Relaxed structures from a DFT study of these cases:
- the Mn-O pair (Mn on Cu's site and interstitial O) in CuAl2 (I4/mcm); θ phase structure, 96-site supercell
- Mn on Cu's site in CuAl2 (I4/mcm); θ phase structure, 96-site supercell
- interstitial O in CuAl2 (I4/mcm); θ phase structure, 96-site supercell

They can include metastable forms, forms that only their symmetry keeps from distorting, and reference structures, such as a clean host or a free molecule. Many lattices were held, and may come from another functional. Learned potentials proposed many of the starting structures, and made any amorphous part.

A supercell with Mn in place of Cu and interstitial O (64 Al, 31 Cu, 1 Mn and 1 O atoms, net moment 3.2 μB), relaxed in r2SCAN:
97
Lattice="0 -11.9845 0 11.9845 0 0 -5.9923 -5.9923 9.5887" pbc="T T T"
Al 3.94 -11.012 0.003
Al 9.968 -5.064 0.007
Al 7.075 -4.095 0.071
Al 4.884 -1.889 0.07
Cu 0.023 -11.947 1.195
Cu 5.976 -11.889 1.204
Cu 2.988 -8.988 1.199
Cu 9.002 -8.988 1.199
Cu 5.976 -6.087 1.194
Cu 0.023 -6.029 1.202
Cu 2.907 -2.996 1.199
O 5.958 -2.996 1.199
Mn 9.081 -2.996 1.199
Al 4.884 -4.103 2.328
Al 7.075 -1.898 2.326
Al 9.968 -12.912 2.39
Al 3.859 -12.842 2.445
Al 1.996 -10.968 2.403
Al 8.032 -10.998 2.407
Al -0.949 -9.936 2.414
Al 5.019 -9.915 2.413
Al 6.961 -8.052 2.415
Al 0.955 -8.05 2.414
Al 3.94 -6.965 2.394
Al 9.995 -7.004 2.412
Al 2.027 -5.051 2.403
Al 8.122 -5.113 2.416
Al -0.923 -3.988 2.418
Al 0.936 -2.019 2.422
Cu -0.005 -11.986 3.603
Cu 5.996 -12.01 3.586
Cu 2.993 -8.979 3.608
Cu 8.992 -8.991 3.611
Cu -0.001 -6.001 3.609
Cu 6.004 -5.96 3.578
Cu 3.024 -2.988 3.586
Cu 8.965 -2.994 3.605
Al -0.953 -14.025 4.808
Al 5.047 -14.029 4.798
Al 2.05 -12.927 4.805
Al 8.055 -12.912 4.836
Al -2.029 -11.022 4.796
Al 3.957 -11.027 4.783
Al 0.954 -9.949 4.801
Al 6.935 -9.935 4.8
Al -0.949 -8.038 4.825
Al 5.047 -8.031 4.771
Al 2.032 -6.95 4.788
Al 8.036 -6.941 4.792
Al 3.928 -5.064 4.815
Al -2.035 -5.037 4.82
Al 6.944 -3.952 4.813
Al 0.947 -3.947 4.788
Cu -2.996 -14.979 5.989
Cu 2.995 -14.983 5.98
Cu 0.002 -11.985 6.002
Cu 5.994 -11.984 5.984
Cu -2.998 -8.986 6.005
Cu 2.996 -8.99 5.996
Cu 0.003 -5.988 6.009
Cu 5.995 -5.996 5.977
Al 2.062 -11.057 7.15
Al -0.945 -15.938 7.214
Al 5.043 -15.931 7.161
Al 0.942 -14.034 7.186
Al 6.946 -14.02 7.185
Al -2.035 -12.942 7.203
Al 3.964 -12.947 7.19
Al -3.942 -11.042 7.181
Al -0.945 -9.94 7.188
Al 5.039 -9.944 7.178
Al 0.951 -8.033 7.173
Al 6.94 -8.038 7.198
Al -2.064 -6.92 7.171
Al 3.957 -6.948 7.165
Al -3.96 -5.035 7.198
Al 2.044 -5.043 7.194
Cu -2.999 -14.99 8.378
Cu 2.999 -14.978 8.375
Cu 0.003 -11.959 8.4
Cu 5.988 -11.983 8.383
Cu -2.968 -8.996 8.4
Cu 2.973 -8.991 8.381
Cu 0.011 -6.024 8.408
Cu 5.992 -5.984 8.377
Al -2.134 -11.127 9.541
Al 4.003 -16.965 9.574
Al -5.038 -15.919 9.572
Al 0.969 -15.917 9.571
Al -0.973 -14.054 9.573
Al 5.044 -14.033 9.572
Al -3.996 -13.001 9.583
Al 2.039 -12.971 9.579
Al -5.056 -9.965 9.563
Al 5.069 -7.997 9.568
Al -3.966 -6.934 9.583
Al 2.13 -6.872 9.57

A supercell with Mn in place of Cu and interstitial O (64 Al, 31 Cu, 1 Mn and 1 O atoms, net moment 3.1 μB), relaxed in r2SCAN:
97
Lattice="0 -11.9845 0 11.9845 0 0 -5.9923 -5.9923 9.5887" pbc="T T T"
Al 0.96 -9.937 0.003
Al 11.034 -8.03 0.002
Al 6.94 -3.948 0.01
Al 11.032 -2.034 0.012
Al 8.024 -0.957 0.004
Cu 0.019 -11.983 1.21
Cu 5.967 -11.961 1.188
Cu 3.001 -8.994 1.189
Cu 8.985 -8.982 1.191
Cu 0.023 -5.985 1.212
Cu 5.977 -6.014 1.187
Cu 2.96 -3 1.21
Mn 9 -2.994 1.208
Al 9.867 -12.853 2.346
Al 3.967 -12.931 2.403
Al 2.056 -11.007 2.4
Al 7.981 -10.972 2.399
Al -0.964 -9.919 2.388
Al 5.041 -9.93 2.385
Al 0.973 -8.055 2.386
Al 6.941 -8.038 2.387
Al 3.995 -7.001 2.392
Al 9.943 -6.972 2.409
Al 2.126 -5.126 2.366
Al 8.013 -5.047 2.383
Al 5.044 -3.969 2.388
Al 6.926 -2.023 2.371
Al -1.082 -4.076 2.452
Al 1.096 -1.891 2.479
Cu 6.002 -11.978 3.592
Cu -0.002 -11.909 3.595
Cu 3.01 -8.988 3.598
Cu 8.978 -8.988 3.6
Cu -0.01 -6.061 3.595
Cu 5.994 -5.993 3.591
O 0.006 -2.996 3.613
Cu 3.072 -2.996 3.6
Cu 8.918 -2.998 3.614
Al -1.091 -13.89 4.74
Al 1.098 -4.089 4.744
Al 5.071 -14.019 4.803
Al 8.016 -12.933 4.811
Al 2.133 -12.845 4.843
Al -2.053 -11.023 4.788
Al 4.005 -10.985 4.783
Al 0.962 -9.922 4.794
Al 6.93 -9.931 4.812
Al -0.956 -8.059 4.816
Al 5.05 -8.039 4.789
Al 2.046 -6.958 4.78
Al 7.985 -6.99 4.793
Al 3.959 -5.057 4.801
Al 6.93 -3.969 4.827
Al -2.125 -5.127 4.854
Cu -2.971 -14.988 5.99
Cu 2.982 -14.974 5.985
Cu 0.002 -12.008 5.981
Cu 5.995 -11.984 6.002
Cu -3.003 -8.995 5.999
Cu 2.999 -8.984 5.995
Cu -0.003 -5.967 5.983
Cu 5.99 -6.001 6.001
Al -0.943 -15.931 7.204
Al 5.053 -15.926 7.181
Al 0.948 -14.035 7.189
Al 6.945 -14.027 7.204
Al -2.063 -12.913 7.225
Al 3.951 -12.931 7.203
Al -3.956 -11.031 7.187
Al 2.031 -11.026 7.181
Al 5.036 -9.954 7.194
Al -0.945 -9.941 7.192
Al 0.95 -8.032 7.172
Al 6.939 -8.036 7.217
Al 3.967 -6.958 7.18
Al -2.049 -6.941 7.189
Al 2.069 -5.069 7.222
Al -3.956 -5.042 7.213
Cu -2.995 -14.98 8.378
Cu 3.002 -14.983 8.378
Cu 0.003 -11.983 8.381
Cu 5.986 -11.98 8.403
Cu -2.998 -8.988 8.392
Cu 2.999 -8.993 8.378
Cu 0.002 -6.001 8.382
Cu 5.986 -5.993 8.402
Al -2.037 -17.007 9.58
Al 3.96 -17.008 9.576
Al 0.962 -15.942 9.563
Al -0.963 -14.027 9.566
Al -3.952 -12.95 9.586
Al 2.023 -12.961 9.572
Al 3.93 -11.054 9.581
Al -2.042 -11.028 9.577
Al -5.032 -9.953 9.574
Al -0.971 -8.031 9.581
Al -3.934 -6.928 9.565

A supercell with Mn in place of Cu and interstitial O (64 Al, 31 Cu, 1 Mn and 1 O atoms, net moment 3.2 μB), relaxed in r2SCAN:
97
Lattice="0 -11.9845 0 11.9845 0 0 -5.9923 -5.9923 9.5887" pbc="T T T"
Al 3.942 -11.027 0.005
Al 0.936 -9.912 0.024
Al 6.953 -9.947 0
Al 5.028 -8.036 0.004
Al 11.016 -8.017 0.002
Al 8.025 -6.958 0.014
Al 9.951 -5.036 0.027
Al 6.954 -3.97 0.013
Al 5.048 -2.059 0.016
Al 11.036 -2.026 0.01
Al 2.041 -0.961 0.007
Cu 0.022 -11.961 1.192
Cu 5.972 -11.966 1.189
Cu 2.994 -8.99 1.189
Cu 8.987 -8.987 1.21
Cu 0.019 -6.007 1.207
Cu 5.973 -6.016 1.209
Cu 2.998 -3.002 1.192
Mn 8.988 -2.97 1.194
Al 3.957 -12.948 2.383
Al 9.952 -12.927 2.398
Al 2.046 -11.021 2.38
Al 8.028 -11.018 2.411
Al -0.957 -9.947 2.399
Al 5.02 -9.949 2.394
Al 6.925 -8.056 2.383
Al 0.963 -8.034 2.394
Al 3.947 -6.95 2.401
Al 9.941 -6.949 2.401
Al 2.041 -5.041 2.406
Al 8.033 -5.032 2.377
Al 5.024 -3.964 2.403
Al -0.937 -3.933 2.366
Al 0.978 -2.028 2.403
Al 6.94 -2.032 2.387
Cu 0.004 -11.998 3.586
Cu 5.995 -11.98 3.584
Cu 3.001 -8.991 3.588
Cu 8.994 -8.962 3.614
Cu -0.034 -5.993 3.602
Cu 6.024 -5.982 3.605
Cu 2.992 -2.995 3.594
Cu 8.983 -3.02 3.622
Al -0.947 -14.009 4.814
Al 4.998 -13.982 4.786
Al 2.054 -12.925 4.789
Al 8.015 -12.92 4.798
Al -2.034 -11.062 4.775
Al 3.943 -11.042 4.765
Al 1 -9.994 4.775
Al 6.927 -9.951 4.803
Al -0.857 -8.124 4.761
Al 5.028 -8.036 4.78
Al 2.06 -6.95 4.762
Al 3.926 -5.038 4.789
Al 0.963 -3.94 4.789
Al 6.862 -3.87 4.771
Al 7.899 -7.081 4.866
Al -1.902 -4.9 4.875
Cu 2.996 -14.971 5.994
Cu -2.998 -14.908 5.996
Cu 0.005 -11.981 5.993
Cu 5.977 -11.988 5.991
Cu -2.996 -9.071 5.995
Cu 2.997 -8.998 5.983
O -2.991 -5.999 6.015
Cu 0.08 -5.986 5.991
Cu 5.922 -5.993 5.994
Al -1.892 -7.097 7.126
Al -4.091 -4.903 7.139
Al -0.863 -15.851 7.245
Al 5.034 -15.919 7.182
Al 0.994 -13.981 7.188
Al 6.936 -14.009 7.204
Al -2.029 -12.919 7.22
Al 3.94 -12.923 7.206
Al -3.956 -11.064 7.199
Al 2.042 -11.036 7.183
Al -0.937 -9.956 7.198
Al 4.985 -9.999 7.174
Al 6.852 -8.124 7.238
Al 0.97 -8.035 7.168
Al 3.935 -6.954 7.186
Al 2.066 -5.036 7.212
Cu -2.993 -15.007 8.377
Cu 3.002 -14.974 8.394
Cu 0.011 -11.977 8.402
Cu 5.985 -11.981 8.4
Cu -3.001 -8.969 8.377
Cu 2.989 -8.989 8.371
Cu -0.024 -5.995 8.381
Cu 6.012 -5.996 8.384
Al 3.961 -17.011 9.576
Al -3.944 -12.947 9.584
Al -2.044 -11.032 9.583
Al -5.022 -9.954 9.587
Al 2.031 -6.926 9.584
